BaCaVO(PO4)2 (P21/c), (10-2) surface, ending in Ba over O, from the bulk band edges by HSE06 hybrid DFT => electron affinity 1.60 eV
γ-tantalum oxynitride, C$_{N}$, 4i position, fractional coordinates 0.26, 0, 0.15 by r2SCAN with HSE06 band edges (remark: further charges may be stable) => luminescence band width at 300 K for capture of an electron by the defect with charge 0 0.51 eV
MoIr0.233Rh0.767 (Pmma), random alloy by r2SCAN meta-GGA => V/N 14.5 Å3/atom
ZnTe (zinc telluride), diffusion of the Mg$_{Zn}$-V$_{Zn}$ complex, q = -2 by HSE06 hybrid DFT => three-dimensional migration energy 1.34 eV, maximum E$_{saddle}$ among steps that move the dopant 0.71 eV
CrTa$_2$Se$_6$ (C2/m) by r2SCAN+rVV10 => E$_{exf}$ 20.4 meV Å⁻², exfoliation energy per atom 73 meV/atom, exfoliation energy E$_{exf}$ referenced to a more stable stacking sequence 21.7 meV Å⁻², monolayer density of states at the Fermi level 0.26 per eV per atom, monolayer work function 4.98 eV
Ni5O4(AsO4)2 (C2/m), (110) surface, ending in half a plane of Ni over O by r2SCAN meta-GGA => direction-averaged surface stress (tensile positive) 0.0 N/m
Zr$_2$Ta$_3$Ir(0001) surface (P6$_3$/mmc), Ir-terminated, with Zr beneath by r2SCAN meta-GGA => vacuum work function 3.60 eV
SnS (Pnma) by HSE06 hybrid DFT => theoretical single-layer band gap 2.22 eV
zircon-type yttrium orthovanadate(101) surface, Y-terminated, with 2 O beneath, from the bulk band edges by HSE06 hybrid DFT => electron affinity 2.24 eV
2H-tungsten diselenide (P6$_3$/mmc), vanadium on the W site by HSE06 hybrid DFT => acceptor ionization energy (0/1-) 0.34 eV, charge-state transition level (0/1-) under the CBM 1.18 eV
ZnGaAlO$_4$ (Imma), V$_{Al}$, growth conditions most conducive to defect formation by r2SCAN with HSE06 band edges => defect formation energy ΔH$_D$,q (q = +2, E$_F$ = E$_V$) 4.63 eV, defect formation energy ΔH$_D$,q (q = +1, E$_F$ = E$_V$) 5.20 eV, defect formation energy ΔH$_D$,q (q = -2, E$_F$ = E$_V$) 9.33 eV, defect formation energy ΔH$_D$,q (q = -3, E$_F$ = E$_V$) 12.14 eV
Cu$_2$BeSiSe$_4$ (I$\bar{4}$2m), Ni$_{Cu}$ by r2SCAN with HSE06 band edges (remark: further charges may be stable) => ZPL energy for hole capture by the -1 charge state 1.47 eV, d$_{FC}$ (hole capture, initial charge state -1) 0.16 eV, ⟨ħω⟩ (h⁺ capture, initial q = -1) 30 meV, lower bound on the Huang–Rhys factor S for hole capture in charge state -1 5.3, classical hole capture barrier (q = -1) 2.71 eV, PL peak position for radiative hole capture by the -1 charge state 1.31 eV
tetradymite-type Bi$_2$TeSe$_2$, V$_{Se}$ by r2SCAN+rVV10 with HSE06 band edges => ZPL energy for hole capture by the 0 charge state 0.72 eV, d$_{FC}$ (hole capture, initial charge state 0) 0.30 eV, ⟨ħω⟩ (h⁺ capture, initial q = 0) 9 meV, lower bound on the Huang–Rhys factor S for hole capture in charge state 0 33.1, classical hole capture barrier (q = 0) 0.14 eV, PL peak position for radiative hole capture by the 0 charge state 0.41 eV
Na$_2$AgAs(110) surface (Cmcm), Na-terminated, with As beneath by r2SCAN meta-GGA => direction-averaged surface stress (tensile positive) 0.3 N/m
Sr$_4$AlNbO$_8$ (P2$_1$/c), V$_{Nb}$ by r2SCAN with HSE06 band edges (remark: further charges may be stable) => luminescence band width at 300 K for capture of an electron by the defect with charge -4 0.60 eV
CsPrS$_2$ (R$\bar{3}$m), Pr$_{i}$ by HSE06 hybrid DFT (remark: 4f levels left out) => charge-state transition level (3+/2+) referenced to the VBM 2.15 eV, charge-state transition level (3+/2+) under the CBM 0.85 eV, charge-state transition level (2+/1+) referenced to the VBM 2.56 eV, charge-state transition level (2+/1+) under the CBM 0.45 eV, charge-state transition level (1+/0) referenced to the VBM 2.76 eV, donor ionization energy (1+/0) 0.25 eV
(103) tetragonal Ni2NdAs2 surface (I4/mmm), Ni-terminated, with As beneath by r2SCAN meta-GGA => direction-averaged surface stress (tensile positive) 1.2 N/m
RbSbBrF3 (P-1), (001) surface, ending in Br over Sb, from the bulk band edges by r2SCAN meta-GGA => ionization potential (IP) 6.83 eV
scheelite lutetium niobate (I4$_1$/a), Lu$_{Nb}$ by r2SCAN with HSE06 band edges (remark: further charges may be stable) => zero-phonon line for electron capture in charge state -1 4.16 eV, relaxation energy for electron capture in charge state -1 1.24 eV, mean phonon energy E$_{ph}$ for capture of an electron by the -1 charge state 53 meV, lower-bound Huang-Rhys factor for capture of an electron by the defect with charge -1 23.6, classical energy barrier to non-radiative electron capture by the defect in charge state -1 1.72 eV, emission maximum assuming radiative electron capture by a center of charge -1 2.92 eV
TiF$_4$ (titanium tetrafluoride) (Pnma), Ta$_{Ti}$, Wyck. 4c, x/a = 0.07, y/b = 0.25, z/c = 0.14 by HSE06 hybrid DFT (remark: further charges may be stable) => charge-state transition level (1+/0) referenced to the VBM 5.73 eV, donor ionization energy (1+/0) 0.73 eV
rutile germania, Sb$_{Ge}$-V$_{Ge}$ by PBE0 (remark: the host may rearrange around Sb_Ge–v_Ge(0)) => charge-state transition level (0/2-) referenced to the VBM 1.87 eV
Pd3Ag2S (P4132), (111) surface, ending in S (out of Pd3S) over 3 Pd and, on the other side, ending in 3 Ag over Ag, 3 Pd (out of Pd3S) and Ag by r2SCAN meta-GGA => averaged surface energy E$_{surf}$ 0.96 J/m^2, mean tensile surface stress τ (in-plane average) 1.5 N/m
ZnCu2GeSe2S2 (Pmn21, #31), Cu-site Ho by r2SCAN with HSE06 band edges => non-4f unpaired-electron count for net charge +2 0.00, non-4f unpaired-electron count for net charge +1 1
ordered Hf$_{0.5}$Zr$_{0.5}$O$_2$ (Pc), Ti$_{Hf}$-Y$_{Hf}$, long-range-ordered alloy by HSE06 hybrid DFT (remark: the host may rearrange around Ti_Hf–Y_Hf(+1); shallow levels aren't counted) => maximum stable charge 1 e